First-principles data

Q: What does HSE06 ΔSCF give for a Hf atom (bonded to 7 O at 2.07 to 2.26 Å; 5.2 Å into the amorphous HfO2 from the interface at the N face (000-1) of GaN) in a stack of HfO2 on (0001) GaN (remark: atoms' shifts narrowly missed their lab check; one small model of the interface; the frozen core made Hf's shifts 21% too large in test molecules)?
A: The Hf 4f core-level shift with respect to the mean binding energy in the a-HfO2 interior is 0.13 eV.

Task: estimate the ωB97X-D3(BJ) result for gaseous TiCl3(NEt2)⁺ (doublet, cation of: trichloro(diethylamido)titanium) (remark: the ion is at best metastable).
Answer: center–ligand internuclear distance R(Ti–Cl) 2.131 angstrom, Ti–N separation 2.023 angstrom, minimum bond angle θ(Cl–Ti–Cl) 113 deg, largest angle subtended at Ti by two Cl atoms 114 deg, smallest Cl–Ti–N bond angle 103 deg and maximum Cl-Ti-N angle 107 deg

Q: What does optB88-vdW//rev-vdW-DF2 give for the H-elimination step cyclo[CH(O)CHCHCHCH]* → cyclo[CCHCH(O)CHCH]* + H* on an Ru(10-11) slab (remark: not checked against measurements)?
A: The reaction energy E_rxn, non-interacting separate adsorbates is 0.06 eV.

Task: estimate the HSE06 result for a vacancy on the indium sublattice in bixbyite indium(III) oxide in Ia-3 (charge +2, spin 3/2, on the In site with 6 O at a mean 2.19 Å, about C2 symmetry, nucleus: In with 6 O at 2.12 to 2.47 Å, 4.16 Å from the atom with the most spin, mean of 2 alike) (remark: a lower, rearranged state exists; the state is in doubt; the ground state is unsure; the isotropic part lacks core polarization).
Answer: smallest-magnitude principal value of the ¹¹⁵In hyperfine tensor -10.2 MHz, ¹¹⁵In A-tensor principal component (middle in magnitude) -10.9 MHz and ¹¹⁵In hyperfine A-tensor eigenvalue with the largest absolute value -11.1 MHz

Q: What does optB88-vdW//rev-vdW-DF2 give for atomic C adsorbed on Si/Ti-terminated Ti5Si3(0001) (remark: the same calculation in rev-vdW-DF2 missed its lab check; the program warned about an electronic state)?
A: The E_f (vs. CH4(g), H2(g)) is 0.84 eV.

Task: estimate the transition-state theory on HSE06-D3(BJ)//r2SCAN+rVV10 result for the reaction Cl* + H* → HCl(g) (recombinative desorption) at neighbouring atoms of two dimers in one row (Ge-Cl and Sn-H) on Ge(001)-(2×1), bare except at the reaction site (2.56 nm² surface cell) (remark: r2SCAN+rVV10 missed its lab check on barriers; the products lie above the transition state).
Answer: log10 of the rate coefficient for crossing the barrier, in s⁻¹, at 300 °C 3.0, log10 of the rate coefficient for crossing the barrier, in s⁻¹, at 400 °C 4.5 and log10 of the rate coefficient for crossing the barrier, in s⁻¹, at 500 °C 5.6

Task: estimate the optB88-vdW//rev-vdW-DF2 result for an adlayer of atomic Si on Si-terminated IrSi(011) (axes b < a < c) (surface cell area 1.57 nm²) (remark: not checked against measurements; lies above a mixture of thinner and denser layers in rev-vdW-DF2).
Answer: average formation energy per adsorbate at a coverage of 5.1 nm⁻², relative to gas-phase SiH4 and H2 -0.43 eV

Task: estimate the r2SCAN+rVV10 result for the chromium interstitial in Ge4Se3S in P-1 (ordered phase of the alloy) (remark: a lower state may be missing).
Answer: local magnetic moment on the Cr atom in charge state +1, within its PAW sphere 3.21 μB and local magnetic moment on the Cr atom in charge state 0, within its PAW sphere 3.10 μB

Q: What does RPBE give for the Σ17 (223)/[1-10] symmetric tilt GB in a bcc Ta bicrystal (remark: the same calculation in r2SCAN missed its lab check; may depend on the cell's size)?
A: The E_GB is 1.103 J/m2.

Q: What does harmonic transition-state theory on r2SCAN+rVV10//rev-vdW-DF2 give for Al(C2H5)Cl* dissociation into AlCl* and C2H5* on the Al/Sc-terminated Al3Sc(111) surface (remark: the same calculation in rev-vdW-DF2 missed its lab check on barriers)?
A: The log10 of the rate constant of the forward reaction in s⁻¹ at 200 °C is 0.8, the log10 of the rate constant of the forward reaction in s⁻¹ at 300 °C is 2.8, the log10 of the rate constant of the forward reaction in s⁻¹ at 400 °C is 4.1 and the log10 of the reverse reaction rate per site in s⁻¹ at unit coverages and 300 °C is 5.0.

Task: estimate the CCSD(T)//ωB97X-D3(BJ) result for the ionizing collision of an electron with a free MoCl(CO)2 molecule producing Mo(CO)2 + Cl⁺ + 2e (remark: not checked against measurements; a ground state's spin is unsure).
Answer: 0 K thermochemical limit for the reaction 17.20 eV

Q: What does transition-state theory on optB88-vdW//r2SCAN+rVV10 give for the reaction Si-H* + aniline → Si-NHPh* + H2 on α-cristobalite SiO2(101) with 4.9 Si-H per nm² (1.63 nm² cell, gas at 10 Pa) (remark: r2SCAN+rVV10 missed its lab check on sticking probabilities)?
A: The Arrhenius activation energy for reaction from the adsorbed state (250 °C) is 1.82 eV, the log10 of the forward rate constant from the adsorbed state (s⁻¹) at 250 °C is -5.6, the lg(k_rev/s⁻¹), T = 250 °C is -12.6 and the log10 of the reactive sticking probability at 250 °C is -17.6.

Q: What does r2SCAN give for V_Hf-V_Si divacancy in hafnium monosilicide in Pnma (remark: not checked against measurements)?
A: The migration volume ΔV_m along [010] is -3.7 Å³, the harmonic transition state theory (hTST) attempt frequency for jumps along b is 94 THz and the modulus of the imaginary phonon frequency at the saddle-point configuration, jump along [010] is 1.8 THz.

Q: What does ωB97M-V//ωB97X-D3(BJ) give for the formation of RhH(Me-amd)Cl(CO)2 from Rh(Me-amd)(CO)2 and HCl by gas-phase oxidative addition (Me-amd: N,N'-dimethylacetamidinate)?
A: The Eckart tunnelling correction κ for the highest-energy TS at 100 °C is 1.4, the Eckart tunnelling correction κ for the highest-energy TS at 200 °C is 1.2, the Eckart tunnelling correction κ for the highest-energy TS at 300 °C is 1.1 and the Eckart tunnelling correction κ for the highest-energy TS at 400 °C is 1.1.

Q: What does PBEsol give for migration of the gold interstitial in o-hafnia in Pca21 (path: the lowest for long-range travel along one line, charge +3) (remark: a rival form or path lies close; not checked against measurements)?
A: The lowest eigenvalue of the saddle-point elastic dipole tensor relative to the orientation-averaged ground state (positive for lattice expansion) is -15.6 eV, the intermediate principal component of the activation elastic dipole, saddle point minus orientation-averaged ground state (positive if it expands the crystal) is -0.2 eV and the largest principal value of the saddle-point elastic dipole tensor relative to the orientationally averaged ground-state dipole tensor (positive for lattice expansion) is 19.0 eV.

Q: What does B3LYP-D4/C-PCM with no outer waters give for the aqueous [CrF3(OH)(H2O)2]⁻ ion (octahedral, spin multiplicity 4)?
A: The highest harmonic vibrational frequency is 3822 cm^-1.